Simulation summary

Crystal	System	Functional	Remark	Result
bare amorphous InGaZnO4	surface Zn atom (bonded to H and 3 O; 1.1 Å below the adsorbate-free surface's top heavy atom) beside intact adsorbed SiH2I2, coverage 0.86 per nm²	r²SCAN ΔSCF on r²SCAN+rVV10 geometries	its lab check passed, but had no case like this; one small patch, and a learned potential made the glass; at best metastable, as a reacted form is lower	Zn 2p3/2 chemical shift referenced to the substrate's own Zn 2p3/2 line 1.27 eV; initial-state term of ΔEB(Zn 2p3/2) relative to the substrate line 1.34 eV; final-state contribution to the Zn 2p3/2 core-level shift relative to the substrate peak -0.07 eV
substrate-free ZrO₂ film 6 cation layers thick, cut parallel to the (001) plane of the monoclinic P21/c crystal	at +3% biaxial strain, bare	r²SCAN+rVV10	this method missed its lab check	percentage change from bulk in the separation of cation layers 1 and 2 (labelled from the surface inwards, mean of upper and lower faces) 4.8 %; percentage change from bulk in the separation of cation layers 2 and 3 (labelled from the surface inwards, mean of upper and lower faces) 2.1 %; percentage change from bulk in the separation of cation layers 3 and 4 (labelled from the surface inwards, mean of upper and lower faces) 2.2 %
the gas-phase dissociative electron attachment e⁻ + HNEt2 → NHEt + C2H5⁻	parent molecule: diethylamine	PBE0-D3(BJ)//ωB97X-D3(BJ)	not checked against measurements	minimum energy thermochemically required for the reaction at 0 K 3.70 eV
the aqueous cleavage of the In-O bond of [In(OH)3-OSi(OH)3]⁻ (a cluster model of a silicate of In) by H2O2 (keeping its O-O bond)	3 further explicit waters, etchant at 1 mol/L, a path on which the metal first binds the new group	B3LYP-D4/C-PCM	this method missed its lab check; the metal has fewer neighbors than in many solids, so may react far more easily than its film; the metal may hold too few waters; ωB97M-V's barriers on metals are below measured ones; forms with a further bridge, which can be much lower, were left out	Gibbs free energy increase at 25 °C between the two points that define the ωB97M-V barrier 31.6 kJ/mol